1. orthorhombic lithium neodymium titanium oxide (LiNdTi2O6) (Pmc2_1): Boltzmann equation in r²SCAN ratio of coherence conductivity κc to total lattice thermal conductivity κL at room temperature (BTE with the r2SCAN functional) 15 %, mean phonon thermal conductivity at room temperature calculated with the r2SCAN functional 4.31 W m⁻¹ K⁻¹, κL anisotropy (max/min) at room temperature from the r²SCAN phonon BTE 1.04, 300 K lattice thermal conductivity (LTC) in the lowest-κ direction from r2SCAN Boltzmann transport calculations 4.24 W m⁻¹ K⁻¹, r2SCAN BTE mode-averaged phonon linewidth normalized by frequency at room temperature 2.7 %
2. tetragonal MgPd2Zn intermetallic (I4/mmm): r2SCAN magnetic moment 0.0 μB/atom
3. hexagonal lutetium iodide (LuI3) (P6_3/mmc): r²SCAN+D4 atomic volume 49 Å³ per atom
4. orthorhombic lithium technetium nitride (Li2TcN3) (Cmc2_1): r2SCAN magnetic moment 0.0 μB/atom
5. rhombohedral potassium tantalum molybdenum oxide (KTaMoO6) (R3m), gap: G0W0, wavelength: 285, thickness: 500: r²SCAN with independent particles and G0W0's gap spread in the absorption edge across light polarizations 0.28 eV, α(285 nm) 46.92 per μm, photovoltaic efficiency limit for an absorber thickness of 500 nm 4.3 %, electronic contribution to the relative permittivity at the independent-particle level 5.32, Abbe number (νd) 13.0
6. monoclinic Na2MgSiS4 (Pc): DD-r²SCANH calculated E_gap 5.7 eV
7. triclinic CsBiAsF7 (P1): PBE0 calculated E_gap 6.5 eV
8. orthorhombic lithium titanium oxide (Li2TiO3) (Immm): r2SCAN magnetic moment 0.0 μB/atom